Simulation summary

We ran r2SCAN meta-GGA on NiBe7C2 (nickel beryllium carbide) in I4/mmm and found that its magnetic moment is 0.00 Bohr magnetons per atom.
When NaTlSe2 (sodium thallium selenide) in I4/mcm is calculated with an optimally tuned hybrid (PBE-based), the tuned percentage of short-range HF exchange is 26.8 % and the mean-square spread of the Wannier orbital chosen for optimal tuning is 2.31 Å².